The (11-20) surface of BaMoF6 (space group R-3m) (7.5 Å film) was studied in r²SCAN, where its largest atomic spin magnetic moment equals 1.224 μ_B.
Ca substituting for Ba in Ba3MnN3 (space group P63/m) (1 in 12) was studied in HSE06, where its largest atomic spin magnetic moment equals 1.826 μ_B.